DFT results

Task: estimate the r2SCAN result for interstitial H next to interstitial H in MgO (space group Fm-3m) (charge 0, atom: Mg with 2 H at 1.84 to 1.98 Å and 5 O at 2.00 to 2.19 Å, 1.8 Å from the defect).
Answer: Bader charge of Mg (ground state) 1.66 e and change in the Bader charge of Mg (from the perfect crystal) -0.01 e

Task: estimate the r2SCAN result for the (C_O–Mg_Hf) defect complex in HfZrO4 (space group Pc) (polar orthorhombic phase, Hf and Zr in alternate (001) planes, charge +2, on the O site with 2 Hf at 2.04 to 2.13 Å and 1 Zr at 2.17 Å, atom: Mg with 6 O at 1.91 to 2.28 Å and 1 C at 2.34 Å, part of the defect).
Answer: Bader charge of Mg (ground state) 1.68 e

Q: What does r2SCAN give for Cu-site Mg at the energy barrier top for 1/6[11-2] shear on (111) in Cu (space group Fm-3m)?
A: The Bader charge of Mg (on the site nearest the fault plane) is 1.59 e, the distance from Mg to its nearest atom (on the site nearest the fault plane) is 2.532 Å, the Bader charge of Mg (far from the fault) is 1.59 e, the distance from Mg to its nearest atom (far from the fault) is 2.574 Å and the relaxation volume (far from the fault) is 5.4 Å³.

Task: estimate the r2SCAN result for magnesium interstitial in amorphous SiO2 (charge 0, mean over cells' lowest sites) (remark: a learned potential made the glass).
Answer: Bader charge of Mg 1.77 e and net spin moment 0 μB

Task: estimate the r2SCAN result for Mg on Ta's site in amorphous Ta50N32O18 (mean over sites) (remark: a learned potential made the glass).
Answer: Bader charge of Mg 1.66 e, Bader volume of Mg 4.8 Å³, magnetic moment of Mg 0.0 μB and distance from Mg to its nearest atom 2.04 Å

Task: estimate the r²SCAN+rVV10 result for one Mg atom on free-standing monolayer h-BN with a six-atom hole (one ring) whose 6 rim atoms each carry one H (where it lands).
Answer: Bader charge of Mg 0.08 e, Hirshfeld moment of Mg 0.00 μB, net spin moment 0 μB, shortest Mg-H distance 3.53 Å, shortest Mg-N distance 4.08 Å and shortest Mg-B distance 4.12 Å

Q: What does r2SCAN give for an interstitial Mg atom in organosilicate glass (SiCOH) with CH3:Si = 1:1 (charge +2, mean over cells) (remark: the glass is a bond-switching model)?
A: The Bader charge of Mg (at the transition state of migration) is 1.78 e, the net spin moment (at the transition state of migration) is 0 μB, the distance from Mg to its nearest atom (at the transition state of migration) is 2.01 Å and the strain energy of the glass (at the transition state of migration) is 1.94 eV.

Task: estimate the r2SCAN result for Mg-for-Ru substitution in amorphous Ru37Ta37N26 (mean over sites) (remark: a learned potential made the glass).
Answer: Bader charge of Mg 1.58 e, Bader volume of Mg 5.2 Å³, magnetic moment of Mg 0.0 μB and distance from Mg to its nearest atom 2.42 Å

Q: What does r2SCAN give for substitutional Mg on the Zn site at the (111) intrinsic stacking fault in ZnSe (space group F-43m) (charge 0)?
A: The Bader charge of Mg (on the site nearest the fault plane) is 1.65 e, the distance from Mg to its nearest atom (on the site nearest the fault plane) is 2.544 Å, the Bader charge of Mg (far from the fault) is 1.64 e, the distance from Mg to its nearest atom (far from the fault) is 2.54 Å and the relaxation volume (far from the fault) is 6.8 Å³.

Task: estimate the r2SCAN result for Mg on W's site at the coherent twin boundary on (112) in W (space group Im-3m).
Answer: Bader charge of Mg (on the site nearest the fault plane) 1.59 e, distance from Mg to its nearest atom (on the site nearest the fault plane) 2.783 Å, Bader charge of Mg (far from the fault) 1.59 e, distance from Mg to its nearest atom (far from the fault) 2.786 Å and relaxation volume (far from the fault) 0.4 Å³

Q: What does r2SCAN give for an extra Mg atom in amorphous MgAl2O4 (charge 0, mean over cells' lowest sites) (remark: a learned potential made the glass; charge or spin leaves the guest in some cells)?
A: The Bader charge of Mg is 1.74 e and the net spin moment is 0 μB.

Task: estimate the r²SCAN (VASP) result for Mg replacing Al at the I1 fault, (0001) plane, in AlN (space group P63mc) (charge -1).
Answer: Bader charge of Mg (on the site nearest the fault plane) 1.6 e, shortest Mg-N distance (on the site nearest the fault plane) 2.021 Å, displacement of Mg off its site (on the site nearest the fault plane) 0.01 Å, Bader charge of Mg (far from the fault) 1.6 e, shortest Mg-N distance (far from the fault) 2.019 Å and displacement of Mg off its site (far from the fault) 0.00 Å

Q: What does r2SCAN give for magnesium interstitial in amorphous Al2SiO5 (charge +2, mean over cells) (remark: a learned potential made the glass)?
A: The Bader charge of Mg (at the start of migration) is 1.79 e, the net spin moment (at the start of migration) is 0 μB, the distance from Mg to its nearest atom (at the start of migration) is 2.07 Å and the strain energy of the glass (at the start of migration) is 2.13 eV.

Task: estimate the r2SCAN result for magnesium on a zinc site at an I2-type (0001) stacking fault in ZnO (space group P63mc) (charge 0).
Answer: Bader charge of Mg (on the site nearest the fault plane) 1.74 e, distance from Mg to its nearest atom (on the site nearest the fault plane) 1.965 Å, Bader charge of Mg (far from the fault) 1.74 e, distance from Mg to its nearest atom (far from the fault) 1.962 Å and relaxation volume (far from the fault) 0.0 Å³

Task: estimate the r²SCAN+rVV10 result for Mg adatom on free-standing 1L 1H-WSe2 with a V_W + 3V_Se defect complex of adjacent sites, cut from the upper face (where it lands from below).
Answer: Bader charge of Mg 1.58 e, Hirshfeld moment of Mg 0.00 μB, net spin moment 0 μB, shortest Mg-Se distance 2.50 Å and shortest Mg-W distance 2.87 Å

Task: estimate the r2SCAN result for the point defect Mg_Sc in Al3Sc (space group Pm-3m).
Answer: Bader charge of Mg 1.59 e, magnetic moment of Mg 0.0 μB, relaxation volume 1.2 Å³ and shortest Mg-Al distance 2.88 Å

Q: What does r²SCAN on r²SCAN+rVV10 geometries give for a Mg atom (bonded to 10 C, and to O of the surface) of intact adsorbed Mg(EtCp)2 on α-cristobalite SiO2(101) with 4.9 single silanols per nm² (coverage 0.61 per nm²)?
A: The Bader charge of Mg (ground state) is 1.67 e, the Bader charge of Mg (with the core hole, counting its charge) is 2.13 e and the adsorbate's gain of Bader electrons with the core hole (which overstates the charge transfer) is 0.09.

Q: What does r2SCAN give for an interstitial Mg in organosilicate glass (SiCOH), CH3/Si = 1/3 (charge +1, mean over cells' lowest sites) (remark: the glass is a bond-switching model)?
A: The Bader charge of Mg is 1.10 e and the net spin moment is 1 μB.

Task: estimate the r2SCAN result for Mg on Al's site in Al (space group Fm-3m) (108-site supercell).
Answer: Bader charge of Mg 1.50 e, shortest Mg-Al distance 2.85 Å, displacement of Mg off the lattice site 0.00 Å, coordination number of Mg 12, relaxation volume 4.7 Å³ and isotropic value of the elastic dipole tensor 2.7 eV

Task: estimate the r2SCAN result for an extra Mg atom in porous organosilicate glass (SiCOH) with two methyl groups to three Si (charge +2, mean over cells' lowest sites) (remark: the glass is a bond-switching model).
Answer: Bader charge of Mg 1.78 e and net spin moment 0 μB

Task: estimate the r2SCAN result for the (Mg_Ti–H_i) defect complex in anatase TiO2 (space group I41/amd) (charge -1, atom: Mg with 6 O at 1.99 to 2.13 Å, part of the defect).
Answer: Bader charge of Mg (ground state) 1.69 e

Task: estimate the r2SCAN result for Mg on Ti's site at the stacking fault on (001) in TiSi2 (space group Fddd) (with a shift of 1/4[110], axes b < a < c).
Answer: Bader charge of Mg (on the site nearest the fault plane) 1.62 e, distance from Mg to its nearest atom (on the site nearest the fault plane) 2.649 Å, Bader charge of Mg (far from the fault) 1.63 e, distance from Mg to its nearest atom (far from the fault) 2.627 Å and relaxation volume (far from the fault) 5.4 Å³

Q: What does r2SCAN give for the point defect Mg_i in WC (space group P-6m2)?
A: The Bader charge of Mg is 1.53 e, the magnetic moment of Mg is 0.0 μB, the relaxation volume is 14.3 Å³, the shortest Mg-C distance is 1.87 Å and the shortest Mg-W distance is 2.33 Å.

Task: estimate the rev-vdW-DF2 result for Mg single atom + V_S(top) + V_S(bottom), same column, in free-standing 1H-TaS2 monolayer (where it lands).
Answer: Bader charge of Mg 1.36 e, Hirshfeld moment of Mg 0.00 μB, net spin moment 0 μB, shortest Mg-S distance 2.54 Å and shortest Mg-Ta distance 2.90 Å